Computed values

Q: What does DFT-PBEsol give for Ti5In4Ga (space group P4/mmm) (remark: without LO-TO splitting)?
A: The top optical phonon is 260 cm⁻¹.

Task: estimate the DFT-PBEsol result for Sr4BiTe2Br (space group I4/mmm) (remark: without LO-TO splitting).
Answer: top optical phonon 130 cm⁻¹